SiH2Cl(ads) on TaSi2(10-12) (Si-term., 7.9 CH3/nm² preadsorbed), lateral cell area: 1.53 nm² by rev-vdW-DF2 (remark: the surface itself rearranges; the layer has a lower arrangement that the search missed) -> shortest bond from adsorbate Si to surface Si 2.41 Å, shortest bond from adsorbate Si to surface Ta 2.51 Å, shortest bond from adsorbate H to surface Ta 1.82 Å, longest Si-H bond length within the adsorbate 1.89 Å, Si-Cl bond length within the adsorbate 2.16 Å
HfZrO4 (Pc), Sc_Hf–La_Zr pair, polar orthorhombic phase, Hf and Zr in alternate (001) planes, charge -1, spin 1/2, about C1 symmetry, nucleus: O with 1 Zr at 2.11 Å, 2 Hf at 2.13 to 2.25 Å and 1 La at 2.46 Å, 4.68 Å from the atom with the most spin by r2SCAN on HSE06 geometries (remark: this charge is never the stable one; in a test radical the isotropic part was over 25% off the all-electron value) -> isotropic ¹⁷O hyperfine coupling a -4.39 MHz, axial ¹⁷O hyperfine coupling b (A∥ = a + 2b) -3.46 MHz
cubic RhAl (Pm-3m), La diffusion via vacancies, substituting for Rh, as a complex with a vacant Rh site by r²SCAN (remark: not checked against measurements; may not be converged with the cell's size; the host rearranges differently round the pair and the lone vacancy) -> solute-vacancy binding energy (positive if they attract) 0.65 eV
gas-phase dissociative ionization e⁻ + Hf(NH2)2(NMe2) → Hf(NH2)2 + NMe2⁺ (rearranged) + 2 e⁻ by CCSD(T)//ωB97X-D3(BJ) (remark: not checked against measurements; the spin-orbit correction may lower a closed shell slightly too much) -> thermochemical threshold energy at 0 K 9.47 eV
amorphous multicomponent oxide with In, Ga and Zn cations in a mole ratio of 1:2:1, O atom (bonded to 1 In, 1 Ga and 1 Zn; 3.26 Å from the defect) at an O vacancy holding one H (charge +1; as H on metal; the missing O was bonded to 1 In, 1 Ga and 1 Zn; nearest metals Ga at 1.8 Å, Zn at 2.3 Å, In at 2.6 Å, Ga at 3.2 Å and Zn at 3.3 Å) by r²SCAN (remark: such values missed their lab check; a learned potential made the glass) -> quadrupole coupling C_Q of ¹⁷O 4.98 MHz, field-gradient asymmetry η 0.49
GaN(10-10), with one NH2 on each top Ga and one H on each top N, C atom (in CH5GaN; bonded to 3 H and Ga) of the adsorbed product of the step N-GaMe2* + NH3 → N-GaMe(NH2)* + CH4 (earlier: GaMe3 binds at N-H and loses Me as CH4), coverage 1.01 per nm² by HSE06 ΔSCF on r2SCAN+rVV10 geometries (remark: not checked against measurements; the product may have lower forms) -> core-level C 1s binding-energy shift (relative to C bonded to 3 H and Ga in gaseous GaMe3) -1.38 eV
2H-WSe2 (space group P63/mmc) doped with 2.0×10²¹ cm⁻³ chlorine occupying 6.25% of the selenium sites, bulk layered structure, periodically repeated neutral impurities, r2SCAN+rVV10 lattice of the pure host, spin-orbit coupling not included by TASK on r2SCAN+rVV10 geometries (remark: not checked against measurements) -> number of free electrons per dopant 1
Pca2₁ HfO2 with 3.12% Be on cation sites, compensated by vacancies on 1.56% of O sites, epitaxial constraint: polar phase (001), biaxial strain 0%, orientation of lowest energy for this phase, 1 SQS, Hf31BeO63 by r2SCAN+rVV10 -> volume per cation site 33.12 Å³, mean in-plane stress (positive if tensile) 0.0 GPa
trigonal V2N (P-31m), Mg diffusion via vacancies, substituting for V, as a complex with a vacant V site by RPBE on r2SCAN geometries (remark: the same calculation in r2SCAN missed its lab check) -> activation energy of diffusion at a fixed vacancy concentration 2.38 eV
(50-53) twin boundary in TaN with the WC structure by r²SCAN (remark: not checked against measurements) -> work of cleaving the perfect crystal on the boundary's planes 6.34 J/m²
clean GaAs(110), reaction In(CH3)3(g) → In(CH3)2* + CH3* (dissociative adsorption; In(CH3)2 goes to the As atom and CH3 to the Ga atom) at two top atoms that face each other across a trough (bare Ga and bare As), 1.35 nm² cell by ωB97M-V//r2SCAN+rVV10 (remark: not checked against measurements) -> adsorption energy before reaction (negative if bound) -1.11 eV, reaction energy (from the separated reactants to the product) -1.45 eV
amorphous In-Ga-Zn oxide (In:Ga:Zn = 1:4:1), O atom (bonded to 1 In, 2 Ga and 1 Zn; 2.57 Å from the defect) at an O vacancy holding one H (charge -1; as H on metal; the missing O was bonded to 3 Ga and 1 Zn; nearest metals Ga at 1.5 Å, Ga at 1.8 Å, Zn at 2.2 Å, Ga at 2.4 Å and Zn at 3.4 Å) by r²SCAN (remark: such values missed their lab check; a learned potential made the glass; it may ionize in a larger cell; metals trap two of the electrons, and in HSE06 such forms are almost never as stable as charge +1) -> quadrupole coupling C_Q of ¹⁷O 3.02 MHz, field-gradient asymmetry η 0.58
hexagonal TiB2 (P6/mmm), Sn diffusion via vacancies, Ti-site species + V_Ti pair, chemical-potential range cut off by elemental precipitation or spontaneous vacancies, stability against other compounds not imposed by r²SCAN (remark: this method missed its lab check; may not be converged with the cell's size; an upper bound; diffusion in real samples may be far faster) -> activation energy of diffusion with equilibrium vacancies (Ti-rich) 10.38 eV, activation energy of diffusion with equilibrium vacancies (B-rich) 7.02 eV
rutile SnO2 (P42/mnm), Ga on Sn's site next to Ga on Sn's site, charge -1, spin 1/2, about Cs symmetry, nucleus: Sn with 6 O at 2.05 to 2.10 Å, 3.64 Å from the atom with the most spin by r2SCAN on HSE06 geometries -> net spin on the atom (in its Voronoi cell) -0.001 electrons
GaAs (F-43m) with Hg on 6.25% of the Ga sites (1.4×10²¹ cm⁻³), periodic array of neutral dopants, at the undoped r2SCAN lattice, no spin-orbit coupling by r²SCAN (remark: not checked against measurements) -> shift of the valence band edge on doping (aligned at the host's cores) 0.228 eV, spectral weight kept by the valence band edge 87 %, share of the valence band edge on Hg 6.3 %, shift of the conduction band edge on doping (aligned at the host's cores) 0.089 eV, spectral weight kept by the conduction band edge 97 %, share of the conduction band edge on Hg 1.6 %
gas-phase ligand-exchange reaction MoO2(CH3)Cl + Al(CH3)3 → MoO2(CH3)2 + Al(CH3)2Cl by r2SCAN-D4//ωB97X-D3(BJ) (remark: not checked against measurements; the saddle lies below the separated products; part of the path wasn't followed, so the barrier may be higher) -> transition-state enthalpy at 298 K (relative to the separated reactants, singlet path) -41.6 kJ/mol
clean Al(111) surface, C atom (in CO; bonded to O, and to Al of the surface) of reacted CO2 (split into O (on Al) and CO (on Al)), surface concentration Γ = 0.91 nm⁻² by r2SCAN ΔSCF on r2SCAN+rVV10 geometries (remark: its lab check passed, but had no case like this; other products may be lower) -> core-level C 1s binding energy (from the Fermi level, calibrated to one measured line) 285.82 eV
the reactant complex of the gas-phase oxidative addition IrCp + NH3 → IrH(NH2)Cp, triplet by ωB97X-D3(BJ) -> N-H distance (bond that the reaction breaks) 1.02 Å, N-H Mayer bond order (bond that the reaction breaks) 0.97, Ir-N distance (bond that the reaction forms) 2.14 Å, Ir-N Mayer bond order (bond that the reaction forms) 0.52, Ir-H distance (bond that the reaction forms) 2.66 Å, Ir-H Mayer bond order (bond that the reaction forms) 0.00
cubic TaC (Fm-3m), bound S–vacancy pair, with the vacancy on the C site,, S coordinated by 6 Ta and 12 C by r²SCAN -> shortest S-Ta distance 2.46 Å, shortest S-C distance 3.16 Å, distance of S from the nearest ideal C site (a vacated one) 0.00 Å
fluorinated silicate glass (SiOF) containing 7 at.% F (Si36F8O68 cell), reaction Si-O + H2S → Si-SH + H-O of one molecule with one Si-O bond, via the lowest-energy TS located among the bonds studied by r2SCAN+rVV10 (remark: barely checked against measurements; the glass is a bond-switching model; probably about 0.2 eV too low, to judge by coupled cluster on molecules) -> activation barrier (from the molecule's lowest state beside the bond) 1.74 eV
a CuInP2S6-type monolayer of CuAlP2Se6, relaxed from a polar start, dipole pointing up by r2SCAN+rVV10 (remark: not checked against measurements; another form is lower than the polar one) -> shortest Al-Se distance (Al with 6 neighbors) 2.52 Å, longest Al-Se distance (Al with 6 neighbors) 2.66 Å, Cu-Se distance (Cu with 3 neighbors) 2.34 Å
β-Si3N4(0001) with 6.0 NH2 and 6.0 NH per nm², etch step (*N)2Si(OH)2 + H2O(g) + NH3(g) → (*N)Si(OH)3 + *NH + NH3(g) (H2O breaking the Si-N back bond, with NH3 as the proton's relay; once the site has reacted with 1 H2O; the site also has a dative bond to *NH2), 1.50 nm² cell by ωB97M-V//r2SCAN+rVV10 (remark: r2SCAN+rVV10 missed its lab check on barriers; a barrierless path may exist; a higher saddle may lie on the way; a lower path may exist; other bonds change too; the saddle covers only a later part of the step; the saddle covers only part of the step) -> reverse barrier (from the adsorbed products) 3.71 eV
reaction Ni(iPr-dad)2* → Ni(iPr-dad)* + iPr-dad* on Al-terminated NiAl(100), iPr-dad: 1,4-diisopropyl-1,4-diazabutadiene by r2SCAN+rVV10//rev-vdW-DF2 (remark: the same calculation in rev-vdW-DF2 missed its lab check; the path may rise further; only an estimate, as no saddle converged) -> activation barrier from the adsorbed reactant 0.21 eV, energy of the transition state relative to the gas-phase reactant -3.34 eV
the reaction Ni(PF3)2* → Ni(PF3)* + PF3* on Ni/Si-terminated NiSi(010) (axes b < a < c) by RPBE//rev-vdW-DF2 (remark: this method puts whole depositions too far uphill) -> reaction energy (each species adsorbed separately) -0.69 eV
clean (-111) face of HfO2 in the monoclinic phase, W atom (in F4W; bonded to 4 F, and to 2 O of the surface) of the adsorbed product of the step WF5* → WF4* + F* (earlier: WF6 dissociates at its bond to F), surface concentration Γ = 0.76 nm⁻² by PBEsol ΔSCF on r2SCAN+rVV10 geometries (remark: not checked against measurements; the product may have lower forms; less sure, as electrons probably drifted into a level that the hole pulls down; less sure for a transition metal in a compound) -> core-level W 4f7/2 binding-energy shift (relative to W bonded to 6 F in gaseous WF6) -4.00 eV
single Zn atom adsorbed on 4H-SiC(0001) whose top-layer Si atoms each carry one H, unreacted with the surface by GGA-PBEsol (remark: the same calculation in r2SCAN+rVV10 missed its lab check) -> binding energy against the free atom (positive if bound) 0.04 eV
gaseous Ru(acac)I(CO)2, acac: acetylacetonate by ωB97X-D3(BJ) -> dipole moment 4.41 D
amorphous multicomponent oxide with In, Ga and Zn cations in a mole ratio of 2:3:1, Zn atom (bonded to 5 O; 3.63 Å from the defect) at interstitial H (charge +1; as a hydroxyl; nearest metals Ga at 2.6 Å, Zn at 2.6 Å, In at 2.7 Å, In at 2.7 Å and In at 2.7 Å) by LAK on r2SCAN geometries (remark: such values missed their lab check; a learned potential made the glass; the structure isn't a minimum in HSE06; includes a lasting rearrangement of the glass) -> quadrupole coupling C_Q of ⁶⁷Zn -37.8 MHz
Co(0001) + 6.3 H/nm² (adsorbed on the bare surface), reaction H(g) → H(surface), A = 0.63 nm² per surface cell by r2SCAN+rVV10 (remark: this method missed its lab check) -> mean reaction energy (from zero up to this coverage) -2.96 eV
otherwise hydrogen-terminated Si(110) surface, band of the bend of SiH bonded to three Si (4 modes per cell) at the reacting site before the step Cl* + H* → HCl(g) (at two bonded surface atoms (Si-Cl and Ge-H)), A_cell = 1.3 nm² by rev-vdW-DF2 (remark: not checked against measurements) -> infrared intensity (per cell, field normal to the surface) 1.7 km/mol
amorphous multicomponent oxide with In, Ga and Zn cations in a mole ratio of 4:1:1, O atom (bonded to 2 In and 2 Zn at 1.97 to 2.29 Å), sample 5, generated by quenching, no defect introduced by r²SCAN (remark: such values missed their lab check; a learned potential made the glass; the sign means little, as η is near 1) -> quadrupole coupling C_Q of ¹⁷O 1.87 MHz, field-gradient asymmetry η 0.96
clean Mo(110) surface, surface Mo atom (bonded to 10 Mo, and to Co of the adsorbate; 0.1 Å above the adsorbate-free surface's top heavy atom) beside intact adsorbed CoCp2, surface concentration Γ = 0.89 nm⁻² by PBEsol ΔSCF on r2SCAN+rVV10 geometries (remark: its lab check passed, but had no case like this; partly dissociated, with a bond stretched by over 18%) -> core-level Mo 3d5/2 binding energy (from the Fermi level, calibrated to one measured line) 227.84 eV, core-level Mo 3d5/2 binding-energy shift (relative to the substrate's own line) -0.05 eV